{"compound": "CrFe3O6", "space_group": "C2", "method": "r2SCAN+U", "maximum atomic magnetic moment μ_max [Bohr magnetons]": 3.92, "μ0M [T]": 0.32, "E(lowest non-FM order) − E(FM) [meV per magnetic atom]": -206}
{"compound": "NaMgF3", "space_group": "Pm-3m", "method": "DD-r2SCANH", "smallest vertical gap relative to the band gap Eg, both from DD-r2SCANH [eV]": 0.45}